Computed values

Si: silicon with 1 C and 2 N added, and 1 Si removed, structure b2246a
functional: PBEsol
energy from the start: -3.51 eV